Computed values

LAK on r2SCAN geometries run on a-InGaZnO₄ (cooling rate 3 K/ps), O atom (bonded to 3 In; 2.48 Å from the defect) at interstitial H (charge -1; as H on metal; nearest metals Zn at 1.6 Å, Zn at 1.9 Å, In at 2.5 Å, Zn at 2.7 Å and In at 2.8 Å) (remark: such values missed their lab check; a learned potential made the glass; usually not the lowest form at this charge; includes a lasting rearrangement of the glass) finished: C_Q(¹⁷O) = 4.74 MHz
HSE06 on r2SCAN geometries run on a-In-Zn-O (cation ratio In:Zn = 1:1), O atom (bonded to 3 In and 1 Zn; 2.69 Å from the defect) at interstitial H (charge +1; as a hydroxyl; nearest metals In at 2.5 Å, In at 2.7 Å, In at 2.7 Å, Zn at 2.8 Å and Zn at 2.9 Å) (remark: such values missed their lab check; a learned potential made the glass; includes a lasting rearrangement of the glass) finished: C_Q(¹⁷O) = 2.12 MHz
LAK on r2SCAN geometries run on amorphous In-Ga-Zn oxide (In:Ga:Zn = 4:2:3), O atom (bonded to 3 In and 1 Ga; 3.19 Å from the defect) at an O vacancy (charge 0; the missing O was bonded to 2 In and 1 Ga; nearest metals Ga at 1.4 Å, In at 1.8 Å, In at 2.3 Å, Zn at 2.7 Å and Zn at 3.4 Å) (remark: such values missed their lab check; a learned potential made the glass) finished: C_Q(¹⁷O) = -2.59 MHz
DFT-r2SCAN run on amorphous oxide with a metal composition of In:Ga:Zn = 2:1:1, O atom (bonded to 2 In, 1 Ga and 1 Zn at 1.84 to 2.47 Å), no defects, quench #1 (remark: such values missed their lab check; a learned potential made the glass) finished: C_Q(¹⁷O) = 3.88 MHz, EFG asymmetry parameter η = 0.11
DFT-r2SCAN run on amorphous In-Ga-Zn oxide (In:Ga:Zn = 1:1:4), O atom (bonded to 1 In, 1 Ga and 1 Zn; 3.24 Å from the defect) at an O vacancy holding two H (charge +2; as one H on metal and a hydroxyl; the missing O was bonded to 2 Ga and 1 Zn; nearest metals Ga at 1.8 Å, Zn at 1.9 Å, Ga at 2.0 Å, Ga at 3.2 Å and Ga at 3.4 Å) (remark: such values missed their lab check; a learned potential made the glass) finished: C_Q(¹⁷O) = 5.38 MHz, EFG asymmetry parameter η = 0.15
LAK on r2SCAN geometries run on amorphous In-Ga oxide (In:Ga = 1:1), O atom (bonded to 1 In and 3 Ga; 3.28 Å from the defect) at an O vacancy (charge +2; the missing O was bonded to 3 In and 1 Ga; nearest metals Ga at 2.0 Å, In at 2.3 Å, In at 2.5 Å, In at 2.7 Å and In at 3.3 Å) (remark: such values missed their lab check; a learned potential made the glass) finished: C_Q(¹⁷O) = -2.70 MHz
HSE06 on r2SCAN geometries run on amorphous In-Ga-Zn oxide (In:Ga:Zn = 3:1:2), O atom (bonded to 2 In and 1 Ga at 1.86 to 2.15 Å), defect-free, quenched sample 5 (remark: such values missed their lab check; a learned potential made the glass) finished: C_Q(¹⁷O) = 5.89 MHz
DFT-r2SCAN run on amorphous oxide with a metal composition of In:Ga:Zn = 2:1:2, O atom (bonded to 2 In and 1 Ga; 3.22 Å from the defect) at an O vacancy (charge 0; the missing O was bonded to 1 In and 3 Zn; nearest metals Zn at 1.5 Å, Zn at 1.6 Å, In at 2.0 Å, Zn at 3.1 Å and Ga at 3.6 Å) (remark: such values missed their lab check; a learned potential made the glass) finished: C_Q(¹⁷O) = 4.17 MHz, EFG asymmetry parameter η = 0.26
DFT-r2SCAN run on amorphous Ga2O3, O atom (bonded to 3 Ga; 2.54 Å from the defect) at an O vacancy holding two H (charge +2; as one H on metal and a hydroxyl; the missing O was bonded to 3 Ga; nearest metals Ga at 1.8 Å, Ga at 1.9 Å, Ga at 2.2 Å, Ga at 2.8 Å and Ga at 2.9 Å) (remark: such values missed their lab check; a learned potential made the glass) finished: C_Q(¹⁷O) = 6.49 MHz, EFG asymmetry parameter η = 0.36
LAK on r2SCAN geometries run on amorphous In-Ga-Zn oxide (In:Ga:Zn = 1:3:2), O atom (bonded to 2 Ga and 1 Zn; 3.15 Å from the defect) at an O vacancy holding one H (charge +1; as H on metal; the missing O was bonded to 3 Ga; nearest metals Ga at 1.7 Å, Ga at 2.0 Å, Ga at 2.2 Å, Ga at 3.5 Å and Ga at 3.5 Å) (remark: such values missed their lab check; a learned potential made the glass) finished: C_Q(¹⁷O) = 5.10 MHz
DFT-r2SCAN run on amorphous oxide with a metal composition of In:Ga:Zn = 1:3:6, O atom (bonded to 1 In, 1 Ga and 1 Zn; 2.71 Å from the defect) at interstitial H (charge +1; as a hydroxyl; nearest metals Zn at 2.5 Å, In at 2.5 Å, Zn at 2.8 Å, In at 2.8 Å and Zn at 2.8 Å) (remark: such values missed their lab check; a learned potential made the glass) finished: C_Q(¹⁷O) = 4.39 MHz, EFG asymmetry parameter η = 0.33
HSE06 on r2SCAN geometries run on amorphous Ga-Zn oxide (Ga:Zn = 1:2), O atom (bonded to 4 Zn; 3.13 Å from the defect) at an O vacancy holding one H (charge +1; as H on metal; the missing O was bonded to 2 Ga and 1 Zn; nearest metals Ga at 1.8 Å, Zn at 1.9 Å, Zn at 2.5 Å, Ga at 3.2 Å and Zn at 3.6 Å) (remark: such values missed their lab check; a learned potential made the glass; includes a lasting rearrangement of the glass) finished: C_Q(¹⁷O) = 4.24 MHz